According to r2SCAN, Ca<sub>3</sub>MnN<sub>3</sub> in No. 63 has an electric field gradient V<sub>zz</sub> at Mn of 4.70 ×10²¹ V/m², an EFG asymmetry (Mn) of 0.17, an unsigned quadrupole coupling constant (QCC) of Mn of 37.5 MHz and a highest NQR transition frequency for Mn of 11.2 MHz. According to r2SCAN, SrRhTeO6 in P-31c has an electric field gradient V<sub>zz</sub> at Sr of -5.48 ×10²¹ V/m², an EFG asymmetry (Sr) of 0.41, an unsigned quadrupole coupling constant (QCC) of Sr of 40.4 MHz, a highest NQR transition frequency for Sr of 6.65 MHz, an electric field gradient V<sub>zz</sub> at Rh of -18.4 ×10²¹ V/m² and an EFG asymmetry (Rh) of 0.23.